DFT-r2SCAN run on Ta2Nb4C3S3 (C2/c) finished: plasma frequency = 4.22 eV, vF,rms = 4.52 ×10⁵ m/s, ρλ = 13.5 ×10⁻¹⁶ Ω m², lowest Drude plasma frequency = 2.25 eV, highest plasma frequency ωp in any direction = 4.97 eV, resistivity scaling figure of merit ρλ for the best axis = 9.98 ×10⁻¹⁶ Ω m²
DFT-r2SCAN run on Zr4TaZn3 (P4/mmm) (remark: elastically unstable) finished: crystal density = 8.09 g/cm3
r2SCAN+rVV10 run on C17H16N2O5 (Cc) finished: shortest C–H bond length = 1.08 angstrom, shortest C–O bond length = 1.21 angstrom, shortest O–N bond length = 1.23 angstrom, shortest C–C bond length = 1.38 angstrom, shortest C–N bond length = 1.41 angstrom
DFT-r2SCAN run on LaCu2Ga5 (Immm) finished: N(EF) = 0.26 per eV per atom